First-principles data

TaAg₂Cs₄SbTe₈ [C2] / r²SCAN+rVV10 / volume per atom: 40.1 Å3/atom